Computed values

Crystal, System, Functional, Remark, Harmonic vibrational frequency [cm⁻¹], Harmonic wavenumber with deuterium substituted for hydrogen [cm⁻¹]
hydroxylated (101) face of α-cristobalite SiO2 with 4.9 OH nm⁻² present as single silanols, "band of the O-H stretch of hydrogen-bonded OH bonded to Si (the higher in wavenumber of 2 such; one mode per cell) at the reacting site after the step Hf-O-H* + GaMe3 → Hf-O-GaMe2* + CH4 (earlier: HfCl4 binds at O-H and loses Cl as HCl, then H2O replaces the grafted group's Cl with OH, releasing HCl (three times)), cell area 1.6 nm²", r²SCAN+rVV10, such values missed their lab check in r2SCAN+rVV10; the product may have lower forms, 3440, 2510